Computed values

According to ωB97X-D3(BJ), the reactant complex of the gas-phase ligand exchange NbCp(CO)4 + Al(CH3)3 → Nb(CH3)(CO)4 + Al(CH3)2Cp (singlet) has a length of the Nb–C bond that is cleaved in the reaction of 2.39 angstrom, a Nb-C MBO (bond broken on reaction) of 1.79, a length of the Al–C bond that is cleaved in the reaction of 1.96 angstrom, an Al-C MBO (bond broken on reaction) of 1.07, a niobium–carbon distance for the bond that the reaction forms of 5.42 angstrom and a Mayer bond order for the niobium–carbon bond established in the course of the reaction of 0.00.